DFT results

KNa3Ga4Te8 (P422) / G0W0 from r2SCAN / bandgap calculated with G0W0 1.38 eV
KLiDy2Mo4O16 (C2/c) / G0W0 from r2SCAN (remark: 4f levels left out) / bandgap calculated with G0W0 5.35 eV
Na6Mg(SO4)4 (C2) / G0W0 from r2SCAN / bandgap calculated with G0W0 9.46 eV
Pt4Br7F9 (Pm) / G0W0 from r2SCAN / bandgap calculated with G0W0 1.91 eV
Sr4Sm4Ga3AlO16 (P-1), against: CdTe / G0W0 from r2SCAN (remark: 4f levels left out) / bandgap calculated with G0W0 6.33 eV
magnesium carbonate (Pnma), atoms: as cut / G0W0 from r2SCAN / bandgap calculated with G0W0 8.61 eV
mullite-type Bi2Al4O9 / G0W0 from r2SCAN / bandgap calculated with G0W0 4.87 eV
CaHg2Cd2O4(OH)F (C2/m) / G0W0 from r2SCAN / bandgap calculated with G0W0 2.77 eV